- α-cristobalite SiO2(101) with 4.9 single silanols per nm², etch step (*CH2)(*O)2SiF + HCl(g) → (*CH2)(*O)SiClF + *OH (HCl breaking the Si-O back bond; CH2 in place of one of the site's O neighbours), 1.63 nm² cell: RPBE//r2SCAN+rVV10 (remark: r2SCAN+rVV10 missed its lab check on barriers) activation barrier (from the adsorbed state) 1.60 eV, transition-state energy (relative to the separated reactants) 1.51 eV, reverse barrier 0.34 eV